First-principles data

compound & space group & system & expt. & theory & calculated electronic band gap [eV] \\
\hline
Cd3ZnSe3Te & Pm & -2.4% biaxial strain in the (010) plane & - & DFT (LDA) & 0.4 \\
2-MnP4 & P-1 & -2% biaxial strain in the (010) plane & unstrained MnP4 (monoclinic 8-layer (8L), C2/c): band gap = 0.28 eV (single crystal, thermal gap, twice the resistivity activation energy, resistivity vs temperature) & DFT-HSE06 & 1.6 \\
CuCaB & No. 187 & - & - & LDA (VWN) & 0.0 \\
KNbO3 & P4mm & -1% uniaxial strain along [001] & - & HLE16 & 1.6 \\
Ru2MoNb3 & No. 65 & - & - & SOGGA & 0.0 \\
Bi4Sc7Zr & No. 121 & - & - & DFT-HSE06 & 0.0 \\
magnesium titanate (MgTiO3) & No. 155 & - & MgTiO3 (R-3): band gap = 3.7 eV (298 K) & WC & 2.1 \\
ReSnS4 & No. 160 & - & - & r2SCAN+rVV10 & 0.0 \\
KTl2Br3 & Immm & - & - & vdW-DF3-opt1 & 2.7 \\
SnRhZrNa & No. 216 & - & - & HISS & 1.5 \\
L12 Rh3Nb & - & biaxially strained by +1.5% in the (110) plane & - & HSE12 & 0.0 \\
chalcopyrite copper aluminum diselenide & - & - & band gap = 2.7 eV & DFT (LDA) & 1.0 \\